bare Ir(111), ordered monolayer of the thiol C11H24OS (R-SH → RS* + ½ H2, R = 11-hydroxyundecyl), 3.93 molecules per nm², 1 per cell by optB88-vdW on rev-vdW-DF2 geometries (remark: not checked against measurements; a thicker slab probably binds a little more strongly) -> reaction energy per molecule (from the uncoated surface and the gas, negative if favourable) -3.02 eV
c-silicon, Bi_Si-V_Si associate, charge 0, spin 1/2, about Cs symmetry, nucleus: Si with 3 Si at 2.34 to 2.36 Å, with the most spin, mean of 2 alike by DD-PBE0 on HSE06 geometries (remark: the ground state is unsure; may be spin-contaminated) -> net spin on the atom (in its Voronoi cell) 0.389 electrons
Ru2Al3 in I4/mmm, bound He–vacancy pair, with the vacancy on the Ru site,, 9 Al and 5 Ru around the helium atom by RPBE on rescaled r2SCAN geometries (remark: not checked against measurements) -> binding energy of interstitial He to the vacancy (positive if they attract, without zero-point energy) 2.72 eV, binding energy of interstitial He to the vacancy (positive if they attract, with zero-point energy from r2SCAN) 2.74 eV
divanadium nitride in P-31m, vacancy-mediated Sn diffusion, occupying the V lattice site, associated with a missing V atom by r2SCAN meta-GGA -> Bader charge of Sn (at the transition state) 0.24 e, magnetic moment of Sn (at the transition state) 0 μB, relaxation volume (at the transition state) 8.0 Å³, shortest Sn-N distance (at the transition state) 2.22 Å, shortest Sn-V distance (at the transition state) 2.73 Å